Calculated properties

With r2SCAN meta-GGA, we obtain for Ga3InAu4Ba2 [P-4m2] a closest Au–Ga contact distance of 2.61 Å, a closest Au–In contact distance of 2.78 Å and a closest Ba–Au contact distance of 3.50 Å.